DFT results

Compound  Symmetry  System  Method  Remark  Result
ordered In0.75Al0.25As  P-43m, #215  Cu replacing In (Cu_In), an ordered alloy  G₀W₀@r²SCAN + r²SCAN+rVV10 relaxation energies  spin-orbit coupling matters here, and is left out; less sure for a partly filled d or f shell; not converged with the cell's size; not checked against measurements  (2-/-) level relative to the valence band maximum 0.75 eV
doubly H-occupied O vacancy in amorphous indium gallium zinc oxide (In:Ga:Zn = 2:1:2)  -  mean over sites  HISS  a learned potential made the glass; not checked against measurements  reaction energy per H atom for vacancy filling by H2 gas (negative if favourable), vacancy charge 0 empty and 0 filled, EF at the conduction band minimum 0.07 eV; reaction energy per H atom for vacancy filling by H2 gas (negative if favourable), vacancy charge +2 empty and 0 filled, EF at the conduction band minimum -0.19 eV
the reaction Ta(NH2)Br5* → Ta(HBr)(NH)Br4* on N-terminated ε-TaN(10-11)  -  -  r²SCAN+rVV10//rev-vdW-DF2  the same calculation in rev-vdW-DF2 missed its lab check; the barrier may be far too high, as the path may not begin at the reactant's lowest pose  activation barrier relative to the adsorbed reactant 2.39 eV
In-Ga-Zn oxide (amorphous, 1:1:2 metal atomic ratio)  -  hydroxyl's O at interstitial H (charge +1)  LAK with a full core hole on r²SCAN geometries  such values missed their lab check; a learned potential made the glass; some sites include a lasting rearrangement of the glass  1σ(ΔE_centroid) for O K-edge absorption over 16 sites 0.25 eV; O K-edge absorption centroid shift relative to the same atom without the defect, averaged over the 3 sites coordinated by 1 Ga and 1 Zn 0.82 eV; O K-edge absorption centroid shift relative to the same atom without the defect, averaged over the 4 sites coordinated by 2 In and 1 Zn 0.90 eV; O K-edge absorption centroid shift relative to the same atom without the defect, averaged over the 3 sites coordinated by 1 In and 2 Zn 0.90 eV
amorphous indium-zinc oxide (5:1 In:Zn)  -  O atom (bonded to 4 In; 2.85 Å from the defect) at interstitial H (charge -1; as a hydroxyl; nearest metals In at 2.4 Å, In at 2.6 Å, In at 2.6 Å, In at 2.9 Å and In at 3.0 Å)  r2SCAN  not checked against measurements; a learned potential made the glass; it may ionize in a larger cell; metals trap two of the electrons, and in HSE06 such forms are almost never as stable as charge +1; includes a lasting rearrangement of the glass; without the cell's charged background, about 0.2 eV higher per unit of positive charge; with the core hole its sign may differ  initial-state O 1s core-level binding energy shift relative to the O average in the defect-free film 0.40 eV; initial-state O 1s core-level binding energy shift relative to the same atom in the defect-free structure 0.45 eV
LuRh4B4  P42/nmc  r2SCAN structure  r²SCAN + Boltzmann transport with a constant mean free path  not checked against measurements  Δρ⊥/ρ0 (orbital, averaged over three axes, Bλ = 100 T·nm) 1.8 %; Δρ⊥/ρ0 (orbital, averaged over three axes, Bλ = 1000 T·nm) 37 %; orbital LMR at B × MFP = 100 T nm (mean of three axes) 0.92 %; orbital LMR at B × MFP = 1000 T nm (mean of three axes) 18 %
cubic diamond (carbon)  -  Ge–vacancy defect pair (Ge_C–V_C), net spin 1 μB at charge -1 and 0 μB at charge -2  HISS  -  mass-weighted atomic displacement between the relaxed -1 and -2 charge states 0.39 amu^½ Å; maximum atomic displacement between charge states -1 and -2 0.04 Å
NiAl  #221  Cl substituting for Al  r2SCAN  not checked against measurements  E_f − E_f,min for Cl sites, Ni-rich limit bounded by zero native defect formation energy 0.00 eV; E_f − E_f,min for Cl sites, Al-rich limit bounded by zero native defect formation energy 1.15 eV; formation energy relative to the most stable Cl site, at the midpoint of the chemical potential range 0.13 eV
amorphous indium-gallium oxide (1:1 In:Ga)  -  O atom (bonded to 2 In and 1 Ga; to 3 In and 1 Ga without the defect; 3.13 Å from the defect) at an O vacancy (charge 0; the missing O was bonded to 1 In and 2 Ga; nearest metals Ga at 1.4 Å, Ga at 1.6 Å, In at 2.6 Å, In at 3.8 Å and In at 3.9 Å)  LAK on r²SCAN geometries  such values missed their lab check; a learned potential made the glass  electric quadrupole coupling constant C_Q of the O-17 nucleus -2.47 MHz
rock salt ZnO  -  stress-free  r²SCAN+rVV10  -  ECN of Zn 6.0; mean bond distance of Zn to its bonded neighbours 2.127 Å; ECN of O 6.0; mean bond distance of O to its bonded neighbours 2.127 Å
Hf(OMe)4 adsorbed on Co(0001), with a full layer of H in fcc hollows  -  coverage 1.19 per nm², intact  r²SCAN+rVV10  -  shortest adsorbate-surface Hf(ads)···H(surf) contact (non-bonded) 3.20 Å; maximum adsorption-induced Hf–O bond length change 0.012 Å
Ge(100)-(2×1), with one H on each dimer atom  -  reaction Ge-H* + Ge2H6 → Ge-GeH2(GeH3)* + H2, 1.28 nm² cell  optB88-vdW//r²SCAN+rVV10  r2SCAN+rVV10 missed its lab check on barriers; a lower path may exist  Ea from the adsorbed state 1.48 eV; transition-state energy relative to the separated reactants 1.02 eV
hexagonal wurtzite Al0.75Sc0.25N having Mg on 6.25% of its cation sites and compensating vacancies on 2.08% of its N sites  -  stress-free, one quasi-random Al33Sc12Mg3N47 cell  r2SCAN  the same calculation in HSE06 missed its lab check  calculated Eg (counting any defect levels) 1.79 eV
the gas-phase ion-pair formation e⁻ + InF2I → InF2⁺ + I⁻ + e⁻  -  -  PBE0-D3(BJ)//ωB97X-D3(BJ)  not checked against measurements  thermodynamic threshold energy at 0 K 8.64 eV
Ga–O bond cleavage in Ga(OH)F(H2O)-OGa(OH)2(H2O) (a cluster model of Ga2O3) by HF together with H3O⁺ in aqueous solution  -  3 further explicit waters, etchant at 1 mol/L, its parts already together, an alternative to the lowest path found, a path on which the metal first binds the new group  ωB97M-V/C-PCM//B3LYP-D4  this method missed its lab check; the metal has fewer neighbors than in many solids, so may react far more easily than its film; the metal may hold too few waters; ωB97M-V's barriers on metals are below measured ones; forms with a further bridge, which can be much lower, were left out  Gibbs free energy barrier at 25 °C (largest rise from the reactants or any preceding minimum) 73.0 kJ/mol
glassy SiO2  -  reaction Si-O + CH3OH → Si-OCH3 + H-O of one molecule with one Si-O bond, at one 1.63 Å bond picked as typical, with the attacked Si bonded to 4 O, and the leaving O to 2 Si at an angle of 126° to the bond  r²SCAN+rVV10  not checked against measurements; a learned potential made the glass  ΔE(free molecule + empty glass → pre-reaction complex) 0.08 eV